{"formula": "trigonal MoPbF6", "sg": "P312", "case": "under uniaxial strain of -1.5% in the [0001] direction", "xc": "DFT-HSE06", "mean ε_trans [%]": 0.898}
{"formula": "orthorhombic Na2SeO4", "sg": "Cmcm", "case": "under uniaxial strain of +1.5% in the [010] direction", "xc": "HSE06@PBE", "calculated minimum vertical band gap [eV]": 5.610}
{"formula": "rhombohedral Zn2LuSbO6", "sg": "R3", "xc": "DFT-PBEsol", "static k value": 19.1}
{"formula": "monoclinic TiMgS3", "sg": "C2/c", "xc": "DFT-PBEsol", "atomic volume [A^3/atom]": 21.2}